First-principles data

We ran PBEsol on sphalerite-type GaN with Y occupying 41.7% of the cation sublattice (unstressed, disorder represented by a single Ga₂₈Y₂₀N₄₈ quasirandom cell) (remark: not checked against measurements) and found that its unit-cell dimension a is 4.795 Å.
When layered hexagonal (held flat) AlN with Sc on 16.7% of the cation sites (clamped to the wurtzite phase's (0001) plane at 0% biaxial strain, one quasi-random Al40Sc8N48 cell) is calculated with r2SCAN (remark: not checked against measurements), the unit-cell dimension a is 3.184 Å and the lattice constant c is 4.460 Å.